We ran PET-MAD-S 1.6 (machine-learned potential) on a (100)-oriented surface of ZrTa2 (space group No. 139) (5.0 Å thick film) and found that its surface energy is 2.2 J/m2. When a (110)-oriented surface of TiMo4 (space group No. 87) (15.0 Å thick film) is calculated with EAM (force field), the surface energy is 2.6 J/m2. When a (100)-oriented surface of In2AlSb3 (space group No. 119) (6.8 Å thick film) is calculated with rSCAN (remark: doubtful: it includes the strain energy of another functional's geometry), the surface energy is 0.5 J/m2. We ran SevenNet-0 (machine-learned potential) on a (0001)-oriented surface of rhombohedral LaOF (space group No. 166) (6.7 Å thick film) and found that its surface energy is 0.8 J/m2. When a (100)-oriented surface of orthorhombic RuB2 (5.7 Å thick film) is calculated with r²SCAN, the surface energy is 2.7 J/m2. We ran PBE on a (001)-oriented surface of monoclinic Ag2CO3 (15.0 Å thick film) and found that its surface energy is 0.3 J/m2. We ran PBE on a (111)-oriented surface of Cu3Au-type VPt3 (4.5 Å thick film) (remark: doubtful: it includes the strain energy of another functional's geometry) and found that its surface energy is 1.7 J/m2. When the (110) surface of thortveitite-type Mg2As2O7 (space group C2/m) (15.5 Å film) is calculated with PBE (remark: doubtful: the cells may differ in a second way, such as a distortion that only some of them made, so their differences needn't come from the stated change), the surface energy is 0.4 J/m2. When a (010)-oriented surface of Ge2Sb2Te5 (space group No. 8) (6.0 Å thick film) is calculated with r²SCAN, the surface energy is 0.1 J/m2. We ran PET-OMat-S (machine-learned potential) on a (001)-oriented surface of InScO3 (space group No. 12) (13.1 Å thick film) and found that its surface energy is 0.7 J/m2. When a (11-20)-oriented surface of InF3 (space group No. 167) (10.8 Å thick film) is calculated with PBEsol, the surface energy is 0.7 J/m2. When a (101)-oriented surface of Ni2B (space group No. 140) (8.0 Å thick film) is calculated with PBEsol, the surface energy is 2.7 J/m2. We ran WC on a (11-20)-oriented surface of LiCuClBr (space group No. 156) (3.9 Å thick film) (remark: doubtful: it includes the strain energy of another functional's geometry) and found that its surface energy is 0.2 J/m2. When the (001) surface of MnNi2Ge2 (space group Cmcm) (14.4 Å film) is calculated with r²SCAN (remark: doubtful: it includes the strain energy of another functional's geometry), the surface energy is 0.7 J/m2. We ran PBE on the (100) surface of Ti6CN5 (space group C2/m) (13.6 Å film) and found that its surface energy is 2.5 J/m2. We ran PET-OMat-S (machine-learned potential) on the (010) surface of TaNbP2 (space group Pc) (4.7 Å film) and found that its surface energy is 2.0 J/m2. We ran PBEsol on the (001) surface of tetragonal WSi2 (space group I4/mmm) (15.6 Å film) and found that its surface energy is 2.8 J/m2. Experimentally, Zr (α (hcp), P63/mmc) has a mean surface energy of 1.9 J/m². When the (10-11) surface of alpha-Zr (space group P63/mmc) (4.9 Å film) is calculated with PET-MAD-S 1.6 (machine-learned potential) (remark: doubtful: the cells may differ in a second way, such as a distortion that only some of them made, so their differences needn't come from the stated change), the surface energy is 1.5 J/m2. When a (10-10)-oriented surface of VMoN2 (space group No. 164) (9.6 Å thick film) is calculated with SevenNet-l3i5 (machine-learned potential), the surface energy is 1.7 J/m2. Experimentally, Mo (bcc, Im-3m) has a mean surface energy of 2.2 J/m². When a (111)-oriented surface of Mo (6.4 Å thick film) is calculated with revPBE (remark: doubtful: it includes the strain energy of another functional's geometry), the surface energy is 3.1 J/m2. We ran SevenNet-l3i5 (machine-learned potential) on the (001) surface of W2Re (space group Fmmm) (13.3 Å film) and found that its surface energy is 3.2 J/m2. We ran rSCAN on a (11-20)-oriented surface of 2H-AlP (15.5 Å thick film) (remark: doubtful: it includes the strain energy of another functional's geometry) and found that its surface energy is 0.9 J/m2. Measurements on Au (Fm-3m) find a mean surface energy of 1.4 J/m² (solid-vapor). When the (001) surface of Au (space group Fm-3m) (10.2 Å film) is calculated with PBEsol, the surface energy is 1.2 J/m2. We ran PW91 on a (100)-oriented surface of TiVO4 (space group No. 65) (6.5 Å thick film) (remark: doubtful: it includes the strain energy of another functional's geometry) and found that its surface energy is 0.3 J/m2.